[DD-PBE0 on HSE06 geometries] alpha-Al2O3 (R-3c), complex formed by a Cl-on-O substitution and a C-on-O substitution, charge 0, spin 1/2, about C1 symmetry, nucleus: Cl with 4 Al at 2.15 to 2.28 Å, part of the defect, 2.62 Å from the atom with the most spin (remark: the isotropic part lacks core polarization): isotropic hyperfine parameter A_iso of chlorine-35 = 60.2 MHz, axial part b of the chlorine-35 hyperfine interaction (where A∥ = a + 2b) = 6.94 MHz